Simulation summary

At the CHGNet 0.3.0 (machine-learned potential) level, TiHf2VO8 in C222 (+1% biaxial strain in the (100) plane) shows a volume per atom of 13.0 Å³/atom.